Simulation summary

crystal; symmetry; system; theory; remark; result
orthorhombic CoRhGe2; Pmn21; (101) slab; RPBE; on the second side of (101), nearest to Co; RPBE energy barrier for dissociative chemisorption of H2(g) 0.13 eV
rhombohedral Ba3In(BO3)3; R-3; -; HSE; -; volume per atom 13.9 Å^3/atom
Tb5Ag2Sb; Fmmm; (001) surface; r2SCAN+rVV10; -; specific surface energy 1.12 J m⁻²
Ce4O5; I4/m; -; r²SCAN; -; net spin moment 0.00 Bohr magnetons per atom
hexagonal GaHfSe3; P63/mmc; -; r2SCAN+rVV10; -; formation energy of a surface Se vacancy 4.08 eV
GdSeI; Pmmn; -; r2SCAN+rVV10; -; "density ρ 5.59 g/cm^3; energy relative to the most stable decomposition products 7 meV atom⁻¹; E_coh 4.72 eV per atom"
cubic AgS2; Pa-3; (100) slab; r²SCAN; on (100), next to S; r2SCAN activation energy for O2 dissociation from the gas phase 1.17 eV
cubic WCo6Ga; Fm-3m; -; r²SCAN; -; ΔH_f 0.14 eV per atom